First-principles data

We ran DFT-PBEsol on Cd3SSe5Zn3 [P3m1] and found that its mean atomic volume is 24.7 Å³/atom. We ran rev-vdW-DF2 on Te4TiZr [P2/m] and found that its mean atomic volume is 28.1 Å³/atom.